Simulation summary

compound & space group & functional & result \\
\hline
NbPt9Cu2 & P4/mmm, #123 & r²SCAN & D(EF) with spin-orbit interaction 1.00 per eV per atom; E_coh with spin-orbit coupling 5.36 eV per atom \\
Ag4Au & C2/m, #12 & r²SCAN & D(EF) with spin-orbit interaction 0.25 per eV per atom \\
Ca4Ag5Sn3 & Cm & r²SCAN & D(EF) with spin-orbit interaction 0.31 per eV per atom \\
SrIr2Zn2 & I4/mmm, #139 & r²SCAN & D(EF) with spin-orbit interaction 0.18 per eV per atom \\
Sc7Ru2Te2 & Imm2, #44 & r²SCAN & D(EF) with spin-orbit interaction 0.55 per eV per atom \\
NiPtGe2 & Pmn2_1, #31 & r²SCAN & D(EF) with spin-orbit interaction 0.30 per eV per atom \\
Ca2NiRhSn4 & Amm2, #38 & r²SCAN & D(EF) with spin-orbit interaction 0.38 per eV per atom \\
Y3AuIn3 & C2/m, #12 & r²SCAN & D(EF) with spin-orbit interaction 0.47 per eV per atom \\
Sc3Hf5P8 & R-3m, #166 & r²SCAN & D(EF) with spin-orbit interaction 0.36 per eV per atom; E_coh with spin-orbit coupling 5.85 eV per atom \\
CrPdAu6 & P4/mmm & r²SCAN & D(EF) with spin-orbit interaction 0.35 per eV per atom \\
Ni2Rh3Pt & C2/m, #12 & r²SCAN & D(EF) with spin-orbit interaction 1.18 per eV per atom; E_coh with spin-orbit coupling 5.01 eV per atom \\
Pd4Au4Zn & I4/mmm & r²SCAN & D(EF) with spin-orbit interaction 0.35 per eV per atom \\